Calculated properties

Crystal; Space group; Case; Functional; Result
tetragonal Al₄Ba; I4/mmm; -; r²SCAN; density of states N(E) averaged over approximately EF ± 0.2 eV 0.246 states/eV per atom
PtNiGe2; P21/m; (010) surface, 5.5 Å film; r²SCAN+rVV10; density of states N(E) averaged over approximately EF ± 0.2 eV 0.531 states/eV per atom
monoclinic Fe₃Mn₂; C2/m; (001) surface, 8.8 Å thick film; GGA-PBEsol; "density of states N(E) averaged over approximately EF ± 0.2 eV 1.152 states/eV per atom; spin polarisation of the electronic states near the Fermi level 27.65 %; maximum local spin moment 3.299 μ_B"
rhombohedral NbSTe; R3m; two-dimensional crystal, 1 monolayer; vdW-DF-C09; density of states N(E) averaged over approximately EF ± 0.2 eV 1.164 states/eV per atom